We ran a learned potential, on a structure that the potential relaxed and DFT didn't on Ba5Bi5O13 [P4/m] and found that its V_MLIP (MLIP-relaxed geometry, not DFT-relaxed) is 17.31 Å3/atom, its MLFF formation energy E_form of the MLFF-optimised structure without DFT re-optimisation is -2.044 eV atom⁻¹ and its machine-learned force field energy above the hull of competing phases (MLFF-optimised geometry, not optimised by DFT) is 35 meV atom⁻¹. We ran a learned potential, on a structure that the potential relaxed and DFT didn't on CsTa3Mo6Si18N36 [P-6m2] and found that its V_MLIP (MLIP-relaxed geometry, not DFT-relaxed) is 13.16 Å3/atom, its MLFF formation energy E_form of the MLFF-optimised structure without DFT re-optimisation is -1.066 eV atom⁻¹ and its machine-learned force field energy above the hull of competing phases (MLFF-optimised geometry, not optimised by DFT) is 10 meV atom⁻¹. We ran a learned potential, on a structure that the potential relaxed and DFT didn't on Ca2Zr5N8 [C2/m] and found that its V_MLIP (MLIP-relaxed geometry, not DFT-relaxed) is 13.59 Å3/atom, its MLFF formation energy E_form of the MLFF-optimised structure without DFT re-optimisation is -1.636 eV atom⁻¹ and its machine-learned force field energy above the hull of competing phases (MLFF-optimised geometry, not optimised by DFT) is 46 meV atom⁻¹. When BiPdTe [P63/mmc] is calculated with a learned potential, on a structure that the potential relaxed and DFT didn't, the V_MLIP (MLIP-relaxed geometry, not DFT-relaxed) is 24.49 Å3/atom, the MLFF formation energy E_form of the MLFF-optimised structure without DFT re-optimisation is -0.076 eV atom⁻¹ and the machine-learned force field energy above the hull of competing phases (MLFF-optimised geometry, not optimised by DFT) is 293 meV atom⁻¹. When MnCoB8 [P21212] is calculated with a learned potential, on a structure that the potential relaxed and DFT didn't, the V_MLIP (MLIP-relaxed geometry, not DFT-relaxed) is 7.18 Å3/atom, the MLFF formation energy E_form of the MLFF-optimised structure without DFT re-optimisation is -0.110 eV atom⁻¹ and the machine-learned force field energy above the hull of competing phases (MLFF-optimised geometry, not optimised by DFT) is 74 meV atom⁻¹. When BSI [Pca21] is calculated with a learned potential, on a structure that the potential relaxed and DFT didn't, the V_MLIP (MLIP-relaxed geometry, not DFT-relaxed) is 21.71 Å3/atom, the MLFF formation energy E_form of the MLFF-optimised structure without DFT re-optimisation is -0.318 eV atom⁻¹ and the machine-learned force field energy above the hull of competing phases (MLFF-optimised geometry, not optimised by DFT) is 50 meV atom⁻¹. When Ca2PtN [Cmcm] is calculated with a learned potential, on a structure that the potential relaxed and DFT didn't, the V_MLIP (MLIP-relaxed geometry, not DFT-relaxed) is 19.11 Å3/atom, the MLFF formation energy E_form of the MLFF-optimised structure without DFT re-optimisation is -0.641 eV atom⁻¹ and the machine-learned force field energy above the hull of competing phases (MLFF-optimised geometry, not optimised by DFT) is 219 meV atom⁻¹. We ran a learned potential, on a structure that the potential relaxed and DFT didn't on Li2Ni3O6 [C2] and found that its V_MLIP (MLIP-relaxed geometry, not DFT-relaxed) is 8.65 Å3/atom, its MLFF formation energy E_form of the MLFF-optimised structure without DFT re-optimisation is -1.343 eV atom⁻¹ and its machine-learned force field energy above the hull of competing phases (MLFF-optimised geometry, not optimised by DFT) is 66 meV atom⁻¹. We ran a learned potential, on a structure that the potential relaxed and DFT didn't on SrAg2Ge [I4/mcm] and found that its V_MLIP (MLIP-relaxed geometry, not DFT-relaxed) is 26.72 Å3/atom, its MLFF formation energy E_form of the MLFF-optimised structure without DFT re-optimisation is -0.071 eV atom⁻¹ and its machine-learned force field energy above the hull of competing phases (MLFF-optimised geometry, not optimised by DFT) is 280 meV atom⁻¹. We ran a learned potential, on a structure that the potential relaxed and DFT didn't on Y9AlSb8 [P-31m] and found that its V_MLIP (MLIP-relaxed geometry, not DFT-relaxed) is 28.73 Å3/atom, its MLFF formation energy E_form of the MLFF-optimised structure without DFT re-optimisation is -1.168 eV atom⁻¹ and its machine-learned force field energy above the hull of competing phases (MLFF-optimised geometry, not optimised by DFT) is 89 meV atom⁻¹. We ran a learned potential, on a structure that the potential relaxed and DFT didn't on MoSi7Se8S7Br [P1] and found that its V_MLIP (MLIP-relaxed geometry, not DFT-relaxed) is 24.89 Å3/atom, its MLFF formation energy E_form of the MLFF-optimised structure without DFT re-optimisation is -0.550 eV atom⁻¹ and its machine-learned force field energy above the hull of competing phases (MLFF-optimised geometry, not optimised by DFT) is 137 meV atom⁻¹. When BaBi7Fe7ZrB16O48 [P-1] is calculated with a learned potential, on a structure that the potential relaxed and DFT didn't, the V_MLIP (MLIP-relaxed geometry, not DFT-relaxed) is 10.90 Å3/atom, the MLFF formation energy E_form of the MLFF-optimised structure without DFT re-optimisation is -2.210 eV atom⁻¹ and the machine-learned force field energy above the hull of competing phases (MLFF-optimised geometry, not optimised by DFT) is 67 meV atom⁻¹. We ran a learned potential, on a structure that the potential relaxed and DFT didn't on Ba2Bi2O5 [P21/c] and found that its V_MLIP (MLIP-relaxed geometry, not DFT-relaxed) is 17.64 Å3/atom, its MLFF formation energy E_form of the MLFF-optimised structure without DFT re-optimisation is -2.073 eV atom⁻¹ and its machine-learned force field energy above the hull of competing phases (MLFF-optimised geometry, not optimised by DFT) is 29 meV atom⁻¹. When CsLiCu2Se4 [I-42m] is calculated with a learned potential, on a structure that the potential relaxed and DFT didn't, the V_MLIP (MLIP-relaxed geometry, not DFT-relaxed) is 25.83 Å3/atom, the MLFF formation energy E_form of the MLFF-optimised structure without DFT re-optimisation is -0.617 eV atom⁻¹ and the machine-learned force field energy above the hull of competing phases (MLFF-optimised geometry, not optimised by DFT) is 91 meV atom⁻¹. We ran a learned potential, on a structure that the potential relaxed and DFT didn't on Sr4C7 [I-42d] and found that its V_MLIP (MLIP-relaxed geometry, not DFT-relaxed) is 17.79 Å3/atom, its MLFF formation energy E_form of the MLFF-optimised structure without DFT re-optimisation is -0.117 eV atom⁻¹ and its machine-learned force field energy above the hull of competing phases (MLFF-optimised geometry, not optimised by DFT) is 71 meV atom⁻¹. When CsV9Sn6Sb4Te [P6/mmm] is calculated with a learned potential, on a structure that the potential relaxed and DFT didn't, the V_MLIP (MLIP-relaxed geometry, not DFT-relaxed) is 22.53 Å3/atom, the MLFF formation energy E_form of the MLFF-optimised structure without DFT re-optimisation is -0.254 eV atom⁻¹ and the machine-learned force field energy above the hull of competing phases (MLFF-optimised geometry, not optimised by DFT) is 58 meV atom⁻¹. We ran a learned potential, on a structure that the potential relaxed and DFT didn't on Mg2CdO3 [Fddd] and found that its V_MLIP (MLIP-relaxed geometry, not DFT-relaxed) is 10.46 Å3/atom, its MLFF formation energy E_form of the MLFF-optimised structure without DFT re-optimisation is -2.438 eV atom⁻¹ and its machine-learned force field energy above the hull of competing phases (MLFF-optimised geometry, not optimised by DFT) is 80 meV atom⁻¹. When Na5B6C2N4 [P1] is calculated with a learned potential, on a structure that the potential relaxed and DFT didn't, the V_MLIP (MLIP-relaxed geometry, not DFT-relaxed) is 15.69 Å3/atom, the MLFF formation energy E_form of the MLFF-optimised structure without DFT re-optimisation is -0.654 eV atom⁻¹ and the machine-learned force field energy above the hull of competing phases (MLFF-optimised geometry, not optimised by DFT) is 46 meV atom⁻¹. When ScTe3 [P-3m1] is calculated with a learned potential, on a structure that the potential relaxed and DFT didn't, the V_MLIP (MLIP-relaxed geometry, not DFT-relaxed) is 30.21 Å3/atom, the MLFF formation energy E_form of the MLFF-optimised structure without DFT re-optimisation is -0.765 eV atom⁻¹ and the machine-learned force field energy above the hull of competing phases (MLFF-optimised geometry, not optimised by DFT) is 118 meV atom⁻¹. When LiTe [P-421m] is calculated with a learned potential, on a structure that the potential relaxed and DFT didn't, the V_MLIP (MLIP-relaxed geometry, not DFT-relaxed) is 24.56 Å3/atom, the MLFF formation energy E_form of the MLFF-optimised structure without DFT re-optimisation is -0.794 eV atom⁻¹ and the machine-learned force field energy above the hull of competing phases (MLFF-optimised geometry, not optimised by DFT) is 116 meV atom⁻¹. When BeAl2C2 [P63/mmc] is calculated with a learned potential, on a structure that the potential relaxed and DFT didn't, the V_MLIP (MLIP-relaxed geometry, not DFT-relaxed) is 10.06 Å3/atom, the MLFF formation energy E_form of the MLFF-optimised structure without DFT re-optimisation is -0.163 eV atom⁻¹ and the machine-learned force field energy above the hull of competing phases (MLFF-optimised geometry, not optimised by DFT) is 135 meV atom⁻¹. We ran a learned potential, on a structure that the potential relaxed and DFT didn't on CsCo2Al9 [P6/mmm] and found that its V_MLIP (MLIP-relaxed geometry, not DFT-relaxed) is 18.10 Å3/atom, its MLFF formation energy E_form of the MLFF-optimised structure without DFT re-optimisation is -0.275 eV atom⁻¹ and its machine-learned force field energy above the hull of competing phases (MLFF-optimised geometry, not optimised by DFT) is 19 meV atom⁻¹. We ran a learned potential, on a structure that the potential relaxed and DFT didn't on WMnIrB5 [P-3m1] and found that its V_MLIP (MLIP-relaxed geometry, not DFT-relaxed) is 9.11 Å3/atom, its MLFF formation energy E_form of the MLFF-optimised structure without DFT re-optimisation is -0.210 eV atom⁻¹ and its machine-learned force field energy above the hull of competing phases (MLFF-optimised geometry, not optimised by DFT) is 96 meV atom⁻¹. We ran a learned potential, on a structure that the potential relaxed and DFT didn't on Hf2Te3 [R3m] and found that its V_MLIP (MLIP-relaxed geometry, not DFT-relaxed) is 26.81 Å3/atom, its MLFF formation energy E_form of the MLFF-optimised structure without DFT re-optimisation is -0.860 eV atom⁻¹ and its machine-learned force field energy above the hull of competing phases (MLFF-optimised geometry, not optimised by DFT) is 99 meV atom⁻¹.